First-principles data

Formula & Case & Theory & Maximum bond angle θ(C-B-C) [°] \\
\hline
gaseous BMe3(AsH3)⁺ & doublet, cation of: (arsine)trimethylboron & ωB97X-D3(BJ) & 126 \\